Formula; Case; Theory; Remark; Eth for recoil ejection [eV]; Ratio of the threshold recoil energy Tth to the fixed-atom removal energy E_rem
bare buckled-dimer Si(100)-p(2×2) + F (6.8 nm⁻²); recoil ejection of SiF from the surface, surface-normal impulse toward the vacuum on all of SiF, linked to the slab by 3 Si–Si bonds, its Si located 1.51 Å below the uppermost atom, 1.18 nm² cell at 0 K; r²SCAN molecular dynamics; "this method missed its lab check on differences between elements' cohesive energies; the threshold for a recoil of one of its atoms alone could be quite different"; 8.17; 1.30